Calculated properties

- surface-hydroxylated m-HfO2(-111) (2.3 OH_t and 2.3 OH_br per nm²), surface Hf atom (bonded to 6 O, and to N of the adsorbate; 1.6 Å below the adsorbate-free surface's top heavy atom) beside the adsorbed product of the step O-Ta(NMe2)4* + H2O → O-Ta(NMe2)3(OH)* + HNMe2 (earlier: Ta(NMe2)5 binds at O-H and loses NMe2 as HNMe2), coverage 0.76 per nm²: r2SCAN+rVV10 (remark: the product may have lower forms) shortest bond length Hf-O 2.01 Å, longest bond length Hf-O 2.31 Å, bond length Hf-N (to the adsorbate) 2.33 Å